DFT results

Formula & System & Method & Remark & Quadrupole coupling C_Q of ¹⁷O [MHz] \\
\hline
amorphous form of InGaZnO₄ & O atom (bonded to 2 In and 2 Zn; 3.63 Å from the defect) at an O vacancy (charge 0; the missing O was bonded to 3 In and 1 Zn; nearest metals Zn at 1.6 Å, In at 1.6 Å, In at 2.3 Å, In at 2.5 Å and Ga at 3.6 Å) & LAK on r2SCAN geometries & such values missed their lab check; a learned potential made the glass; the sign means little, as η is near 1 & 2.54 \\